- transition state for diffusion of C into the Si-terminated tetragonal WSi2(112) surface, carbon coverage 1.2 nm⁻², connecting the most favorable sites on the surface and at most 2.15 Å beneath it: rev-vdW-DF2 vibrational frequency of C in the fixed host (lower of two modes across the path) 320 cm⁻¹, vibrational frequency of C in the fixed host (higher of two modes across the path) 769 cm⁻¹
- single scandium adatom on suspended monolayer NbS2 (1H polytype) without defects: rev-vdW-DF2 (remark: the same calculation in r2SCAN+rVV10 missed its lab check) binding energy (at its deepest site, against the free atom, positive if bound) 6.89 eV, energy relative to the free atom (at the transition state for passing through) -3.12 eV, energy relative to bulk Sc (at its deepest site) -2.77 eV, energy relative to bulk Sc (at the transition state for passing through) 1.00 eV
- amorphous oxide with a metal composition of In:Ga:Zn = 5:1:3, O atom (neighbours Zn at 1.96 Å (which has 4 O), In at 2.18 Å (6 O), In at 2.19 Å (6 O), In at 2.20 Å (6 O)), melt-quench model no. 1, without defects, 1 eV smearing, energy calibration from the experimental ZnO peak position: r²SCAN with half a core hole (remark: not checked against measurements; a learned potential made the glass) peak cross-section of the O K-edge absorption (1st of 4 peaks) 0.74 Mb, peak cross-section of the O K-edge absorption (2nd of 4 peaks) 0.85 Mb, peak cross-section of the O K-edge absorption (3rd of 4 peaks) 0.96 Mb, peak cross-section of the O K-edge absorption (4th of 4 peaks) 0.91 Mb
- the aqueous cleavage of the Ge-O bond of GeCl(OH)2-OGeH3 (a cluster model of GeO2) by HF with H3O⁺, 3 further explicit waters, etchant at 1 mol/L, its parts already together, associative path: LC-ωPBE-D3(BJ)/SMD//B3LYP-D4 (remark: this method missed its lab check; the change with temperature is unreliable) log10 of the Eyring rate per bond in s⁻¹ (80 °C, 1 mol/L of preassociated etchant) 4.6
- gaseous Rh(SiH3)(CO)4, name: tetracarbonyl(silyl)rhodium: ωB97X-D3(BJ) zero-point energy 1.580 eV
- amorphous SiO2 surface with Si-CH3 species at an areal density of 4.1 nm⁻², C atom (in C2H4O2; bonded to 2 O and C, and to C of the surface) of reacted acetic acid (turned into C3H7O2 (with CH3 from the slab, on Si)), adsorbate coverage of 0.69 per nm²: HSE06 ΔSCF on r²SCAN+rVV10 geometries (remark: not checked against measurements; one small patch, and a learned potential made the glass; other products may be lower) core-level C 1s binding-energy shift (relative to C bonded to 2 O and C in gaseous AcOH) -2.55 eV
- α-Al2O3 (R-3c), defect pair of N replacing O and the H interstitial, charge -1, spin 1/2, about C1 symmetry, nucleus: Al with 6 O at 1.88 to 1.97 Å and 1 H at 1.93 Å, 1.93 Å from the atom with the most spin: r²SCAN on HSE06 geometries (remark: this charge is never the stable one) quadrupole coupling eQVzz/h of ²⁷Al 0.76 MHz, net spin on the atom (in its Voronoi cell) 0.003 electrons
- bare Mo(110), N atom (bonded to 3 Si, and to Mo of the surface) of intact adsorbed trisilylamine, coverage 0.89 per nm²: RPBE ΔSCF on r²SCAN+rVV10 geometries (remark: not checked against measurements; partly dissociated, with a bond stretched by over 18%; at best metastable, as a reacted form is lower) core-level N 1s binding-energy shift (relative to N bonded to 3 Si in gaseous SiH3(NSi2H6), after adding the adsorbate-free surface's work function) -1.95 eV
- amorphous oxide with a metal composition of In:Ga:Zn = 3:1:2, O atom (bonded to 3 In at 1.99 to 2.19 Å), sample 4, generated by quenching, no defect introduced: LAK on r²SCAN geometries (remark: such values missed their lab check; a learned potential made the glass) quadrupole coupling C_Q of ¹⁷O -4.73 MHz
- V_O near the interfaces of a Hf0.5Zr0.5O2/SiO2 bilayer on Si(001), 0.1 Å into the amorphous Hf0.5Zr0.5O2 from interface 2, the first interface of SiO2 with Hf0.5Zr0.5O2, total charge +1, reaction: H in the O vacancy → the vacancy + H on a nearby anion: HSE06 hybrid DFT (remark: one path at one site in one model; not checked against measurements) forward barrier 1.80 eV
- amorphous oxide with a metal composition of In:Ga:Zn = 1:1:2, O atom (bonded to 3 In and 1 Ga; 3.90 Å from the defect) at an O vacancy holding two H (charge 0; as two H on metals; the missing O was bonded to 2 In and 2 Zn; nearest metals Zn at 1.8 Å, In at 2.2 Å, In at 2.4 Å, Zn at 3.0 Å and Ga at 3.4 Å): HSE06 on r²SCAN geometries (remark: such values missed their lab check; a learned potential made the glass) quadrupole coupling C_Q of ¹⁷O 3.42 MHz
- Si(100)-2×1 with the dangling bond of every dimer atom saturated by one Cl, etch step (*Ge)2(*SiCl)SiCl + HCl(g) → (*Ge)(*SiCl)SiCl2 + *GeH (HCl breaking the Si-Ge back bond; Ge in place of two of the site's Si neighbours), 1.18 nm² supercell: r²SCAN+rVV10 change in the cell's outward dipole (at the transition state, from the surface before the step) -0.06 e Å, Hirshfeld charge of the reacting Ge atom (at the transition state) 0.05 e, Hirshfeld charge of the reacting Si atom (at the transition state) 0.16 e, Hirshfeld charge of the reacting Cl atom (at the transition state) -0.15 e, Hirshfeld charge of the reacting H atom (at the transition state) -0.04 e, change in the cell's outward dipole (with the products adsorbed, from the surface before the step) -0.02 e Å
- reaction [SnCl2(H2O)4]²⁺(aq) + Cl⁻(aq) ⇌ [SnCl3(H2O)3]⁺(aq) + H2O: ωB97M-V/SMD//B3LYP-D4 with 12 explicit outer waters plus a DLPNO-CCSD(T) correction found without them (remark: the same calculation in ωB97M-V/SMD missed its lab check; the method's mean absolute error on like measurements is 2.3 log units) log10 of the binding constant at 25 °C 5.2
- a-InGaO (In:Ga = 3:1), O atom (bonded to 4 In; 3.55 Å from the defect) at interstitial H (charge +1; as a hydroxyl; nearest metals Ga at 2.4 Å, In at 2.5 Å, Ga at 2.5 Å, In at 2.5 Å and In at 2.6 Å): r2SCAN meta-GGA (remark: not checked against measurements; a learned potential made the glass; the structure isn't a minimum in HSE06; without the cell's charged background, about 0.2 eV higher per unit of positive charge; with the core hole its sign may differ) initial-state O 1s binding-energy shift (relative to its element's mean in the defect-free film) 0.29 eV, initial-state O 1s binding-energy shift (relative to the same atom without the defect) 0.10 eV
- hydroxylated m-HfO2(-111) slab with 2.3 singly coordinated and 2.3 bridge-bonded OH groups per nm² of surface, surface Hf atom (bonded to 6 O, and to Cl of the adsorbate; 1.9 Å below the adsorbate-free surface's top heavy atom; one of 2 alike) beside the adsorbed product of the step O-H* + Si2Cl6 → O-Si(SiCl3)Cl2* + HCl (SiCl3 = trichlorosilyl), adsorbate coverage of 0.76 per nm²: HSE06 ΔSCF on r²SCAN+rVV10 geometries (remark: its lab check passed, but had no case like this; the product may have lower forms; less sure, as electrons probably drifted into a level that the hole pulls down; less sure for a transition metal in a compound) core-level Hf 4f7/2 binding-energy shift (relative to the substrate's own line) 0.20 eV
- MgO, vacancy on the Mg sublattice, charge +1, spin 3/2, about C2v symmetry, nucleus: O with 5 Mg at 2.01 to 2.05 Å, 3.07 Å from the atom with the most spin: r²SCAN on HSE06 geometries (remark: HSE06, which gave the structure, may spread the hole too far) net spin on the atom (in its Voronoi cell) 0.083 electrons
- Ru(cyclo[CH2CHCHCHCHCH]) adsorbed on Ru(0001) precovered with 9.8 O per nm², 1.02 nm² surface supercell: rev-vdW-DF2 net Bader charge on the adsorbate 0.70 e, work function change on adsorption -1.66 eV, highest harmonic wavenumber of the adsorbate 3098 cm-1
- the gas-phase dissociative electron attachment e⁻ + SiF3(NHtBu) → SiF3 + NHtBu⁻: r²SCAN-D4//ωB97X-D3(BJ) (remark: not checked against measurements) thermochemical threshold energy at 0 K 3.92 eV
- fluorinated rutile SnO2(110), with 9.3 F per nm², reaction Sn(hfac)* + 3 F* → Sn vacancy + SnF3(hfac)(g) at a top Sn atom (originally bonded to 5 O and 1 F), 1.29 nm² cell: rev-vdW-DF2//r²SCAN+rVV10 (remark: not checked against measurements; sensitive to the slab's thickness) desorption energy of the etch product 4.19 eV
- otherwise H-terminated Si(110), reaction Si2H6(g) → Si2H5* + H* (dissociative adsorption; Si2H5 goes to the Ge atom and H to the Si atom) at two bonded surface atoms (bare Si and bare Ge), surface cell area 1.25 nm²: transition-state theory on r²SCAN+rVV10 (remark: this method missed its lab check on barriers) log10 of the rate of crossing the barrier in s⁻¹ (from the gas at 1 Torr, per free site, 400 °C) 1.8, log10 of the rate of crossing the barrier in s⁻¹ (from the gas at 1 Torr, per free site, 600 °C) 1.8, log10 of the rate of crossing the barrier in s⁻¹ (from the gas at 1 Torr, per free site, 800 °C) 1.9, log10 of the rate of crossing the barrier in s⁻¹ (from the gas at 1 Torr, per free site, 1000 °C) 1.9, log10 of the rate constant of crossing the barrier in s⁻¹ (from the adsorbed state, 400 °C) 9.6, log10 of the rate constant of crossing the barrier in s⁻¹ (from the adsorbed state, 600 °C) 10.2
- Ge in place of one Ta atom 4.0 Å below the Al-terminated Al3Ta(110) surface, Ge relaxes off the site: rev-vdW-DF2 (remark: this method missed its lab check on pure metals) substitution energy (Ge taken from solid Ge, Ta returned to solid Ta) 2.19 eV
- substitutional defect Cu_Mo in an unsupported 2H-MoSe2 sheet one monolayer thick: HSE06 hybrid DFT (remark: such sites, shapes and spins missed their lab check) net spin moment (charge +1) 4 μB, distance from the Cu atom to its nearest neighbour, Se (charge +1) 2.48 Å, Bader charge of the Cu atom (charge +1) 0.46 e, net spin moment (charge 0) 5 μB, distance from the Cu atom to its nearest neighbour, Se (charge 0) 2.52 Å, Bader charge of the Cu atom (charge 0) 0.50 e
- β-Si3N4(0001) with 6.0 NH2/nm² and 6.0 NH/nm², band of the free N-H stretch of weakly hydrogen-bonded NH2 bonded to Hf and Si (one mode per cell) at the reacting site before the step N-HfCl3* + NH3 → N-HfCl2(NH2)* + HCl (earlier: HfCl4 binds at N-H and loses Cl as HCl), 1.5 nm² supercell: r²SCAN+rVV10 mean length of the stretching bonds 1.017 Å, Cartesian force constant between the bond's two atoms (along the bond) 39.4 eV/Å²
- AlN(0001) slab in which three of every four top aluminum atoms carry NH2 and the fourth carries NH3, reaction N-H* + MoCp2H2 → N-MoH(C5H5)2* + H2 (MoCp2H2 = bis(cyclopentadienyl)dihydridomolybdenum), 10 Pa gas pressure, 1.00 nm² cell: transition-state theory on optB88-vdW//r²SCAN+rVV10 (remark: r2SCAN+rVV10 missed its lab check on sticking probabilities; a higher saddle may lie on the way; an upper limit; the polar slab has an unscreened field; with estimated vibrations) log10 of the rate constant of the reaction from the adsorbed state in s⁻¹ (250 °C) -20.0
- beta-Ga2O3 (C2/m), vacancy of O, on the O site with 4 Ga neighbours at a mean 2.01 Å, net spin 0 μB at charge +2 and 1 μB at charge +1, in a metastable form at charge +1: HISS (remark: one charge is never the lowest (negative U); the host also self-traps holes; such barriers missed their lab check, and real ones can be far lower) classical capture barrier from the configuration-coordinate curves (hole capture at charge +1) 2.08 eV
- parallel-aligned WSe2 bilayer with the top layer shifted halfway from AbA BcB to AbA CaC stacking, out-of-plane pressure of 0.5 GPa, stacking labeled bottom to top, anions in uppercase: r²SCAN+rVV10 (remark: not checked against measurements) energy (enthalpy) relative to AbA BcB stacking 17.53 meV per unit cell, interlayer spacing between the facing atomic planes 3.316 Å
- Rh(CH3C(O)CHC(CH2)O) adsorbed on Si-terminated MnP-type RhSi(011) (axes b < a < c): r²SCAN+rVV10//rev-vdW-DF2 (remark: the same calculation in rev-vdW-DF2 missed its lab check) formation energy (against Rh(s), CH4(g), H2O(g) and H2(g)) 4.94 eV
- LiPdAl2 (Fm-3m): RPBE + Boltzmann transport with electron-phonon scattering (remark: the same calculation in r2SCAN missed its lab check on Hall coefficients for a constant mean free path) ordinary weak-field Hall coefficient at 295 K (negative if electron-like) 1.62 ×10⁻¹⁰ m³/C, phonon-limited Hall mobility at 295 K 25 cm²/(V s)
- cubic BAs (F-43m), N replacing As, -1 charge state, 1 unpaired spin, N displaced from the lattice site on relaxation, without phonon-carrier scattering: HSE06 (partly with r²SCAN force constants) + T-matrix and Boltzmann transport (remark: the same calculation in r2SCAN missed its lab check on dopants that give free carriers; leaves out scattering by the defect's spin or reorientation; from a small supercell, whose images affect the defect strongly) lattice thermal conductivity at 300 K (1e17 defects/cm³) 1590 W/(m K), lattice thermal conductivity at 300 K (1e18 defects/cm³) 1320 W/(m K), lattice thermal conductivity at 300 K (1e19 defects/cm³) 558 W/(m K), lattice thermal conductivity at 300 K (1e20 defects/cm³) 150 W/(m K), lattice thermal conductivity at 300 K (1e21 defects/cm³) 50.7 W/(m K)
- CHCHCCH* on Ir(211): rev-vdW-DF2 shortest bond from adsorbate C to surface Ir 2.03 Å, C-H bond length within the adsorbate 1.10 Å, longest C-C bond length within the adsorbate 1.48 Å
- SiO2 on (110) silicon, Si atom (bonded to 1 H at 1.52 Å, 1 O at 1.72 Å and 3 Si at 2.35 to 2.43 Å; bonded to the added H; 0.5 Å into the Si from the interface) at interstitial H (charge -1; 0.1 Å into the Si from the interface) in a stack: HSE06 ΔSCF (remark: atoms' shifts narrowly missed their lab check; one small model of the interface; the frozen core made Si's shifts 12% too large in test molecules) core-level Si 2p binding-energy shift (relative to the same atom without the defect) -0.96 eV
- amorphous oxide with a metal composition of In:Ga:Zn = 1:1:4, O atom (bonded to 1 In and 3 Zn at 1.92 to 2.19 Å) (the lower in coupling of 2 such), sample 3, generated by quenching, no defect introduced: HSE06 on r²SCAN geometries (remark: such values missed their lab check; a learned potential made the glass) quadrupole coupling C_Q of ¹⁷O 3.24 MHz